{"compound": "BiSbTe₃", "space_group": "#11", "method": "HSE06 + spin-orbit coupling", "intrinsic electron or hole concentration at room temperature [cm^-3]": 6.1e+16, "intrinsic electron or hole concentration at 600 K [cm^-3]": 4.8e+18, "intrinsic electron or hole concentration at 900 K [cm^-3]": 2.7e+19}
{"compound": "YPdAs", "space_group": "Pnma", "method": "r2SCAN + spin-orbit coupling", "remark": "The undoped crystal's own electrons and holes change the coefficient by 10 μV/K or more up to 10¹⁹ per cm³ at 300 K, up to 10²⁰ at 600 K and up to 10²⁰ at 900 K, and the second set's often at heavier doping and lower temperature too. Those values, of which some even have their sign reversed, hang on the gap, and on giving electrons and holes the same relaxation time. r2SCAN can close a real gap. HSE06 gives these bands a gap of 0.02 eV", "intrinsic electron or hole concentration at room temperature [cm^-3]": 8.3e+18, "intrinsic electron or hole concentration at 600 K [cm^-3]": 4e+19, "intrinsic electron or hole concentration at 900 K [cm^-3]": 8.8e+19}
{"compound": "YbZn2As2", "space_group": "P-3m1", "method": "HSE06 + spin-orbit coupling", "intrinsic electron or hole concentration at room temperature [cm^-3]": 3.8e+14, "intrinsic electron or hole concentration at 600 K [cm^-3]": 3e+17, "intrinsic electron or hole concentration at 900 K [cm^-3]": 4.6e+18}
{"compound": "AgPSe3F6", "space_group": "C2/m", "method": "r2SCAN + spin-orbit coupling", "intrinsic electron or hole concentration at 900 K [cm^-3]": 2.8e+15}